pristine α-Al<sub>2</sub>O<sub>3</sub>(0001), ordered monolayer of the thiol C6H5F9S (R-SH → RS* + H*, R = 1H,1H,2H,2H-perfluorohexyl, H* on a surface anion), surface density 2.04 molecules per nm², 2 in each cell | optB88-vdW on rev-vdW-DF2 geometries (remark: this kind of calculation missed its lab check; such changes were mostly too negative) | work function change upon coating (vacuum level shift, no band bending): 0.18 eV
gas-phase ion-pair formation e⁻ + In(Me-amd) → In⁺ + Me-amd⁻ + e⁻, Me-amd: N,N'-dimethylacetamidinato | B2GP-PLYP-D3(BJ)//ωB97X-D3(BJ) (remark: not checked against measurements) | thermochemical threshold at 0 K: 7.38 eV
bare (0001) face of ruthenium, inhibitor layer of 1-hexene (bound by BuCHCH2 → C6H11* + ½ H2), 1.57 nm² supercell | optB88-vdW//r2SCAN+rVV10 (remark: r2SCAN+rVV10 missed its lab check on layers' densities and losses; the full layer's count is a toss-up) | saturation coverage θ<sub>sat</sub> (filled until no sites remain or further molecules gain over 1.6 eV less than the first): 5.1 molecules per nm²
gas-phase dissociative electron attachment e⁻ + NiCl2(NMe3) → NiCl2⁻ + NMe3 | PBE0-D3(BJ)//ωB97X-D3(BJ) (remark: not checked against measurements) | thermochemical threshold at 0 K: -1.47 eV
gaseous Ni(CO)3(CNMe), CNMe: methyl isocyanide | PBE0-D3(BJ) | shortest center-to-ligand Ni-C distance: 1.793 Å | longest Ni–C distance from central atom to ligand: 1.855 Å | central Ni atomic charge from intrinsic atomic orbitals: 0.69 e | Bader charge of the central Ni atom: 0.49 e
a-InGaZnO<sub>4</sub> (low density, 5.24 g/cc), Zn atom (bonded to 4 O; 2.44 Å from the defect) at interstitial H (charge -1; as a hydroxyl; nearest metals Zn at 2.4 Å, In at 2.7 Å, Zn at 2.8 Å, In at 2.9 Å and In at 2.9 Å) | r²SCAN (remark: such values missed their lab check; a learned potential made the glass; it may ionize in a larger cell; metals trap two of the electrons, and in HSE06 such forms are almost never as stable as charge +1) | C_Q (e²qQ/h) of ⁶⁷Zn: 24.3 MHz | asymmetry parameter η of the electric field gradient tensor: 0.66
an O vacancy with added N near the interface of amorphous SiO2 on amorphous InGaZnO4, 0.8 Å into the amorphous InGaZnO4 from interface 1 | HSE06 (remark: one site in one model; the glass itself may hold the carrier; includes a wider rearrangement of the stack; this method missed its lab check) | (+3/0) charge transition level above the a-InGaZnO<sub>4</sub> VBM: 2.08 eV
GaN(0001), with H on three in four of the top Ga atoms, surface N atom (bonded to 4 Ga; 0.8 Å below the surface's top heavy atom; N-Ga 1.88 to 1.99 Å; one of 9 alike) | PBEsol ΔSCF on r2SCAN+rVV10 geometries (remark: its lab check passed, but had no case like this; the slab has an unscreened polarization field; the slab's own field lowers the top's lines by roughly 0.2 eV against the substrate's) | E<sub>B</sub>(N 1s) − E<sub>B</sub>(substrate N 1s): -0.02 eV
elementary step Ti(N(CH<sub>3</sub>)<sub>2</sub>)2Cl<sub>2</sub>* + Al(CH<sub>3</sub>)<sub>2</sub>Cl* → Ti(N(CH<sub>3</sub>)<sub>2</sub>)2Cl* + Al(CH<sub>3</sub>)<sub>2</sub>Cl<sub>2</sub>* over the Al-terminated (110) surface of γ-TiAl | harmonic transition-state theory on rev-vdW-DF2 (remark: this method missed its lab check on barriers; close to its periodic image, so may depend on the cell's size; further bonds break past the saddle) | log10 of the forward reaction rate per site in s⁻¹ at unit coverages and 200 °C: 3.4 | log10 of the forward reaction rate per site in s⁻¹ at unit coverages and 300 °C: 5.0 | log10 of the forward reaction rate per site in s⁻¹ at unit coverages and 400 °C: 6.2 | log10 of the reverse rate constant in s⁻¹ at 300 °C, per site at unit coverages: 4.8
alpha-quartz SiO2 (P3221), Mg on Si's site next to N on O's site, charge +2, spin 1/2, about C1 symmetry, nucleus: Mg with 4 O at 1.82 to 2.14 Å, part of the defect, 2.88 Å from the atom with the most spin | DD-PBE0 on HSE06 geometries (remark: the isotropic part lacks core polarization) | ²⁵Mg Fermi contact term a<sub>iso</sub>: -2.37 MHz | magnesium-25 anisotropic HFCC b defined by A∥ = a<sub>iso</sub> + 2b: -0.29 MHz
CH<sub>3</sub>CHCH<sub>2</sub>N(CH<sub>3</sub>)CH<sub>3</sub>* fragmentation step giving CH<sub>3</sub>CHCH<sub>2</sub>* + N(CH<sub>3</sub>)<sub>2</sub>* on a θ-CuAl<sub>2</sub>(001) slab terminated by Al | harmonic transition-state theory on optB88-vdW//rev-vdW-DF2 (remark: the same calculation in rev-vdW-DF2 missed its lab check on barriers) | log10(k<sub>1</sub>/s⁻¹), forward step, T = 200 °C: 4.4 | log10(k<sub>1</sub>/s⁻¹), forward step, T = 300 °C: 6.2 | log10(k<sub>1</sub>/s⁻¹), forward step, T = 400 °C: 7.5 | log10 of the reverse rate constant in s⁻¹ at 300 °C, per site at unit coverages: 0.8
wurtzite AlN co-doped with Sr (12.5% of cation sites) and Ge (12.5% of cation sites), cell and ions relaxed to zero stress, one Al<sub>36</sub>Sr<sub>6</sub>Ge<sub>6</sub>N<sub>48</sub> SQS cell, single ferroelectric domain | r²SCAN (remark: not checked against measurements) | 33 component of the piezoelectric stress tensor e: 1.10 C/m² | 31 component of the piezoelectric stress tensor e: -0.41 C/m² | 15 component of the piezoelectric stress tensor e: -0.35 C/m² | clamped-film piezoelectric coefficient e<sub>31</sub>,f: -0.76 C/m²
thermal ALD cycle MoO<sub>2</sub>F<sub>2</sub> / purge / B<sub>2</sub>H<sub>6</sub> / purge for Mo on Mo(110), doses: 10 Pa for 2 s then 100 Pa for 10 s, with 5 s purges | a mean-field microkinetic model on r2SCAN+rVV10//rev-vdW-DF2 (worse than guessing on published processes) (remark: this model missed its lab check; saturation is unsure, as dense layers rebuild the surface; no growth of Mo, with solid B favoured; that may be false, as this functional puts deposition too far uphill) | net areal density of Mo atoms added per cycle at 300 °C: 0.00 atoms/nm² | net areal density of Mo atoms added per cycle at 400 °C: 0.00 atoms/nm²
amorphous In-Ga-Zn oxide (In:Ga:Zn = 1:2:1), O atom (bonded to 1 Ga and 3 Zn; 2.78 Å from the defect) at interstitial H (charge -1; as H on metal; nearest metals Zn at 1.7 Å, In at 2.0 Å, In at 2.6 Å, Zn at 3.0 Å and Ga at 3.1 Å) | r²SCAN (remark: such values missed their lab check; a learned potential made the glass; usually not the lowest form at this charge; the sign means little, as η is near 1) | NQCC C_Q for ¹⁷O: 1.87 MHz | asymmetry parameter η of the electric field gradient tensor: 0.93
amorphous In-Ga-Zn oxide (In:Ga:Zn = 2:1:1), H atom (of a hydroxyl; nearest O at 0.993 and 1.77 Å; its O has Zn at 2.01 Å (which has 4 O), In at 2.29 Å (6 O), In at 2.40 Å (5 O)) at interstitial H (charge +1; as a hydroxyl; nearest metals Zn at 2.3 Å, Zn at 2.3 Å, In at 2.6 Å, Ga at 2.8 Å and In at 3.0 Å) | LAK on r2SCAN geometries (remark: such values missed their lab check, which had only other elements; a learned potential made the glass) | nuclear quadrupole coupling constant C_Q of ²H: 0.213 MHz | asymmetry parameter η of the electric field gradient tensor: 0.04
wurtzite InN, Na<sub>i</sub> | r²SCAN | sodium Bader net charge at a total defect charge of +1: 0.80 e
Cu(111) (clean surface), ordered monolayer of the alkyne C12H5F17 (R-C≡CH → RCC* + ½ H2, R = 1H,1H,2H,2H-perfluorodecyl), surface density 3.64 molecules per nm², 2 in each cell | r2SCAN+rVV10 on rev-vdW-DF2 geometries (remark: not checked against measurements) | energy change per molecule on reaction of the gas with the uncoated surface (negative if energy is released): -1.83 eV | work function Φ of the uncoated substrate: 4.93 eV
amorphous HfO<sub>2</sub> with 6.7 OH/nm², reaction SiMe3(NHSiMe3) → SiMe3* + NHSiMe3* (SiMe3(NHSiMe3) = hexamethyldisilazane), 1.19 nm² supercell | r2SCAN+rVV10 (remark: not checked against measurements; a product has no bond to the surface, and might desorb; one patch of a glass that a learned potential made) | adsorbed-product state energy with respect to the isolated reactants: -0.89 eV
gas-phase electron-impact dissociative ionization e + InH<sub>2</sub>(OH<sub>2</sub>) → InH(OH<sub>2</sub>)⁺ + H + 2e | ωB97M-V//ωB97X-D3(BJ) (remark: not checked against measurements) | thermochemical threshold at 0 K: 8.75 eV
alpha-AlF<sub>3</sub> (01-12), 5-fold coordinated site, ligand transfer F* + BBr3 → Br* + BFBr2, which hands Br to a top Al atom (originally bonded to 5 F), 1.92 nm² surface cell | RPBE//r2SCAN+rVV10 (remark: not checked against measurements) | adsorption energy of the unreacted molecule (negative = exothermic): 0.27 eV | reaction energy from the separated reactants to the adsorbed products, before desorption: 0.04 eV
Al (Fm-3m), under [110] uniaxial tensile stress | GGA-PBEsol (remark: not checked against measurements) | ε<sub>eng</sub> at peak tensile stress: 13.8 %
the gas-phase dissociation AlMe2Ph → AlMe2 + Ph | CCSD(T)//ωB97X-D3(BJ) (remark: not checked against measurements) | ΔE<sub>diss</sub>(0 K): 4.08 eV
organosilicate glass (SiCOH) with CH2 as a quarter of its bridges (modelled as Si32C16O48H32), reaction Si-O + HF → Si-F + H-O of one molecule with one Si-O bond, at one 1.62 Å bond picked as typical, with the attacked Si bonded to 4 O, and the leaving O to 2 Si at an angle of 144° to the bond | PBE0-D3(BJ) on r2SCAN+rVV10 geometries (remark: not checked against measurements; the glass is a bond-switching model) | pre-reactive complex energy relative to the separated reactants (free molecule and empty glass): -0.45 eV
H<sub>2</sub>(ads) + O(ads) → OH(ads) + H(ads) on Si-terminated tetragonal WSi<sub>2</sub>(112) | harmonic transition-state theory on RPBE//rev-vdW-DF2 (remark: the surface itself rearranges) | log10 of the forward reaction rate per site in s⁻¹ at unit coverages and 200 °C: 0.9 | log10 of the forward reaction rate per site in s⁻¹ at unit coverages and 300 °C: 2.3 | log10 of the forward reaction rate per site in s⁻¹ at unit coverages and 400 °C: 3.3 | log10 of the reverse rate constant in s⁻¹ at 300 °C, per site at unit coverages: -3.8